First-principles data

With mBEEF, we obtain for a neutral O interstitial in Hf4GaSnN2 [P-6m2] (32-atom cell, from the pure elements) (remark: doubtful: it includes the strain energy of another functional's geometry) a formation energy of -3.17 eV.
Calculations on a neutral N vacancy in Sc5CN4 [I4/m] (relative to the pure elements, supercell of 30 atoms) with hybrid DFT (HSE06) (remark: doubtful: it includes the strain energy of another functional's geometry) yield a formation energy of 0.82 eV.
Calculations on the neutral Mn self-interstitial in stannite-type CuMn2InSe4 (relative to the pure elements, supercell of 32 atoms) with MACE-MPA-0 (machine-learned potential) (remark: doubtful) yield a formation energy of 1.62 eV.
Calculations on a neutral Sc vacancy in SrScPt2In [I-4m2] (relative to the pure elements, supercell of 25 atoms) with r2SCAN+SOC (remark: doubtful: it includes the strain energy of another functional's geometry) yield a formation energy of 2.26 eV.
Calculations on a neutral Sb vacancy (site 5 of 7) in InGa5AlSb7 [Cm] (42-atom cell, from the pure elements) with hybrid DFT (HSE06) (remark: doubtful: it includes the strain energy of another functional's geometry) yield a formation energy of 2.45 eV.
Calculations on the neutral Se self-interstitial in ordered ScTe0.5Se0.5 [R-3m] (relative to the pure elements, supercell of 28 atoms) with DFT (PBEsol) yield a formation energy of 2.07 eV.
Calculations on a neutral Ir vacancy in Ca2IrCuN [P4/mmm] (relative to the pure elements, supercell of 30 atoms) with r2SCAN+SOC (remark: doubtful: it includes the strain energy of another functional's geometry) yield a formation energy of 2.38 eV.
Calculations on neutral Si on the Ga site in V5Ga2Si [Fmmm] (relative to the pure elements, supercell of 32 atoms) with PET-OMat-S (machine-learned potential) yield a formation energy of -1.12 eV.
Calculations on neutral Zn on the Cu site in MgScCuZn [F-43m] (relative to the pure elements, supercell of 32 atoms) with DFT (PBEsol) yield a formation energy of -0.24 eV.
Calculations on neutral Na on the K site in C14 Laves phase KNa2 (36-atom cell, K-rich growth conditions) with DFT (PBEsol) yield a formation energy of 0.18 eV.
Calculations on a neutral S vacancy (site 1 of 3) in K2Sn2S5 [C2/c] (relative to the pure elements, supercell of 36 atoms) with PET-MAD-S 1.6 (machine-learned potential) yield a formation energy of 2.28 eV.
With DFT (r2SCAN), we obtain for the neutral Mg self-interstitial in Mg5Y3 [Cmmm] (32-atom cell, Y-rich growth conditions) a formation energy of 1.62 eV.